Computed values

1. 4H-SiC (space group P6₃mc, No. 186), Si-site Mn (Mn_Si), 4H, site Si_k, q = -1, 2S = 4, n_def = 1 × 10²⁰ cm⁻³, no phonon-carrier scattering: HSE06 (partly with r2SCAN force constants) + T-matrix and Boltzmann transport (remark: the same calculation in r2SCAN missed its lab check on dopants that give free carriers; the defect's scattering is probably a little low; leaves out scattering by the defect's spin or reorientation; rough, as its electronic state depends on the k-points) lattice thermal conductivity at 300 K (perpendicular to c) 187 W/(m K), lattice thermal conductivity at 300 K (along c) 162 W/(m K)
2. bixbyite In2O3 (space group Ia-3), Mo on In's site next to interstitial O, charge 0, spin 1/2, on the In site with 6 O at a mean 2.19 Å, about C1 symmetry, nucleus: In with 6 O at 2.13 to 2.24 Å, 3.42 Å from the atom with the most spin: HSE06 hybrid DFT (remark: the isotropic part lacks core polarization) isotropic ¹¹⁵In hyperfine coupling a 176 MHz, axial ¹¹⁵In hyperfine coupling b (A∥ = a + 2b) 3.02 MHz